Computed values

formula  symmetry  case  functional  result
SnBa4Sb4  P4_2/nmc  -  r²SCAN+rVV10  bulk modulus B 33 GPa
ordered ZnTe0.5S0.5  I-42d  -  r²SCAN  bulk modulus B 62 GPa
Ta2Pd3Se8  Pbam  neutral Se vacancy, Se-rich  r²SCAN+rVV10  E_f 2.20 eV
Zr4SiTe2  Pnma  -  r²SCAN  density 6.95 g/cm³; energy relative to the most stable decomposition products 137 meV/atom; cohesive energy per atom 5.39 eV/atom; total DOS at the Fermi energy 0.45 per eV per atom